DFT results

- breakdown of CHC(O)NC already adsorbed on ruthenium (101̄5) into CNCO* and CH*: RPBE//rev-vdW-DF2 (remark: not checked against measurements) reaction energy (each species adsorbed separately) -0.73 eV
- dissociation of adsorbed cyclo[CCHCH(O)CHCH] into cyclo[CCCH(O)CHCH]* and H* on Mo(321): rev-vdW-DF2 (remark: not checked against measurements) reaction energy (each species adsorbed separately) -0.80 eV